DFT results

At the RPBE level, Ag grain-boundary diffusion in fcc Rh along the Σ5 (310)[001] symmetric tilt boundary (remark: the same calculation in r2SCAN missed its lab check) shows an E_segr vs the solute in its ground-state site in bulk Rh (<0 = bound) of -0.71 eV.